When holes in Ba4Zr3O10 [I4/mmm] is calculated with r2SCAN with spin–orbit coupling, the S at carrier concentration 1e+18 cm⁻³ and T = 600 K is 812 uV/K, the S at carrier concentration 1e+19 cm⁻³ and T = 600 K is 614 uV/K, the S at carrier concentration 1e+20 cm⁻³ and T = 600 K is 415 uV/K and the S at carrier concentration 1e+21 cm⁻³ and T = 600 K is 218 uV/K.

When NiAs-type SnPt is calculated with r²SCAN, the ħω_p is 7.4 eV, the vF,rms is 1.12 ×10⁶ m/s, the logarithmic moment ωln of the Eliashberg function is 10 meV, the Allen–Dynes root-mean-square phonon frequency ω2 is 12 meV, the Eliashberg function moment 2∫ω α²F(ω) dω is 55 meV² and the energy below which phonons contribute 50% of the EPC constant λ is 8.8 meV.

When Cu₂SiS₃ [#43] is calculated with r²SCAN, the vibrational Helmholtz free energy at 50 K is 45 meV per atom, the vibrational Helmholtz free energy at 100 K is 41 meV per atom, the vibrational Helmholtz free energy at 200 K is 26 meV per atom, the vibrational Helmholtz free energy at 298 K is 2 meV per atom, the vibrational Helmholtz free energy at 600 K is -113 meV per atom and the vibrational Helmholtz free energy at 1000 K is -324 meV per atom.

We ran r²SCAN on Sr₂GeO₄ (strontium orthogermanate) [#70] (600 K) and found that its 50% thermal conductivity accumulation frequency at 100 nm grain size is 64 1/cm and its 90% thermal conductivity accumulation frequency at 100 nm grain size is 150 1/cm.